Computed values

crystal & symmetry & system & functional & result \\
\hline
Al2PAs(11-20) slab & R3m, No. 160 & film thickness 9.9 Å & PET-OMat-S (machine-learned potential) & surface energy σ 0.78 J/m2 \\
Hg2AsI & R3m, No. 160 & - & PBE+D3(BJ) & electronic density of states near the Fermi level (within about 0.2 eV) 0.084 states/eV per atom \\
copper chromium diselenide (CuCrSe2) & R3m, No. 160 & (11-20) slab, film thickness 3.6 Å & r²SCAN & electron work function 4.97 eV \\
InS & P63/mmc & sheet, 3 layers & PBE+D3(BJ) & mean NN distance 2.536 Å; distance between the outermost atomic planes 21.37 Å; mean interlayer d-spacing 8.091 Å \\